First-principles data

When PdRa$_{3}$NH$_{3}$ [#176] is calculated with r²SCAN, the theoretical band gap is 1.03 eV.